Calculated properties

r²SCAN with semicore states run on amorphous mixed oxide of indium, gallium and zinc in the atomic proportions 2:1:3, O atom (bonded to 3 In and 1 Zn at 1.96 to 2.22 Å), pristine, quenched model 1 (remark: such values missed their lab check; a learned potential made the glass) finished: ¹⁷O quadrupole coupling constant (C_Q) = -2.18 MHz
r²SCAN+rVV10 run on brookite TiO2 with 2 Al for Ti and 2 Ta for Ti in 8 formula units, stress-free P1 structure, lowest-energy arrangement identified (remark: not checked against measurements; the brookite cell's phonons weren't tested) finished: average Al–ligand bond length = 1.908 Å, ECoN(Al) = 6, average Ti–ligand bond length = 1.939 Å, ECoN(Ti) = 5.6, average Ta–ligand bond length = 1.971 Å, ECoN(Ta) = 5.8
r²SCAN-D4//ωB97X-D3(BJ) run on gaseous ZrF4(NMe3), name: tetrafluoro(trimethylamine)zirconium (remark: not checked against measurements; the ion is at best metastable; a dipole-bound anion wouldn't show in this basis) finished: EA_ad = -0.13 eV
rev-vdW-DF2 run on N(CH₃)₂* on Ni-terminated δ-Ni₂Si(100) (b < a < c), lateral cell area: 1.05 nm² (remark: not checked against measurements) finished: E_f/adsorbate (mean) at 1.0 per nm², gas references CH₄, NH₃ and H₂ = 0.96 eV, E_f/adsorbate (mean) at 1.9 per nm², gas references CH₄, NH₃ and H₂ = 0.99 eV, E_f/adsorbate (mean) at 2.9 per nm², gas references CH₄, NH₃ and H₂ = 1.11 eV, E_f/adsorbate (mean) at 3.8 per nm², gas references CH₄, NH₃ and H₂ = 1.20 eV, E_f/adsorbate (mean) at 4.8 per nm², gas references CH₄, NH₃ and H₂ = 1.40 eV, E_f/adsorbate (mean) at 5.7 per nm², gas references CH₄, NH₃ and H₂ = 1.65 eV
ωB97M-V//ωB97X-D3(BJ) run on gaseous MoCl(NH2), name: amidochloromolybdenum (remark: a ground state's spin is unsure) finished: Mo(4d) character of the attached electron's orbital at the anion's equilibrium geometry = 65 %, N(2p) character of the attached electron's orbital at the anion's equilibrium geometry = 22 %, Cl(3p) character of the attached electron's orbital at the anion's equilibrium geometry = 7 %, fraction of the relaxed anion's excess-electron orbital outside the occupied free-atom shells = 5 %, excess-electron orbital RMS radius (optimised anion) = 1.7 Å
ωB97X-D3(BJ) run on gaseous MoCp2(NH2), name: amidobis(cyclopentadienyl)molybdenum finished: Hirshfeld charge on Mo = 0.41 e, Hirshfeld group charge q(Cp) per ligand = -0.09 e, net charge on the amido ligand from Hirshfeld population analysis = -0.23 e, Hirshfeld spin population on the Mo atom = 0.63, Hirshfeld spin population on each cyclopentadienyl ligand = 0.08, sum of Hirshfeld atomic spin populations over the amido ligand = 0.21
HISS run on an N dangling bond (backed by two Si) near the interface of Si3N4 on Si(001), 1.6 Å into the amorphous Si3N4 from interface 1, total charge 0, reaction: N-H + H′2 → N-H′ + HH′ (remark: one path at one site in one model; an end point may not be fully relaxed; not checked against measurements) finished: E_rel of the initial state (ref. charge-neutral passivated site alone and free H₂) = 0.60 eV, energy of the final state with respect to the neutral passivated site alone and a free H₂ molecule = 0.60 eV
PBE0-D3(BJ)//ωB97X-D3(BJ) run on gaseous SiF, name: fluorosilylidyne radical (remark: not checked against measurements) finished: vertical ionisation energy (VIE) = 7.63 eV, EA (vertical) = 0.88 eV, VDE of the anion = 1.03 eV
harmonic transition-state theory on rev-vdW-DF2 run on Ir(C₂H₅)(CO)₃* + H* -> Ir(CO)₃* + C₂H₆* on Al/Ir-terminated IrAl (110) (remark: this method missed its lab check on barriers) finished: log10 of the forward rate coefficient in s⁻¹ per surface site at 200 °C, for unit coverages of the reactants = 1.8, log10 of the forward rate coefficient in s⁻¹ per surface site at 300 °C, for unit coverages of the reactants = 3.6, log10 of the forward rate coefficient in s⁻¹ per surface site at 400 °C, for unit coverages of the reactants = 5.0, log10 kb (s⁻¹ per site, unit coverages) at 300 °C = 2.1
scalar-relativistic r²SCAN run on isolated system of one neutral zinc atom and one neutral zirconium atom, lowest-energy spin-unrestricted solution found finished: ⟨S^2⟩ at 1.3 Å separation = 6.03, ⟨S^2⟩ at 1.4 Å separation = 6.01, ⟨S^2⟩ at 1.5 Å separation = 6.01, ⟨S^2⟩ at 1.6 Å separation = 6.01, ⟨S^2⟩ at 1.8 Å separation = 6.01, ⟨S^2⟩ at 2 Å separation = 6.01
r²SCAN ΔSCF on r²SCAN+rVV10 geometries run on Si(111)–CH₃ (one Si–CH₃ bond on each surface Si), B atom (in BF2; bonded to 2 F, and to C of the surface) of reacted BF3 (split into CH3BF2 (with CH3 from the slab, with no bond to the surface) and F (on Si)), adsorbed at an areal density of 0.87/nm² (remark: not checked against measurements; other products may be lower; less sure, as electrons probably drifted into a level that the hole pulls down) finished: B 1s binding energy shift relative to B bonded to 3 F in gas-phase BF₃ = -4.52 eV, final-state component ΔE_final of the B 1s shift from B bonded to 3 F in BF₃ gas = -2.21 eV
r²SCAN+rVV10//rev-vdW-DF2 run on CH₂OH(ads) on hex. MoSi₂(101̄1) (Si-term.) (remark: the same calculation in rev-vdW-DF2 missed its lab check; the surface itself rearranges) finished: ΔE_form with CH₄, H₂O and H₂ gases as the energy reference = 0.72 eV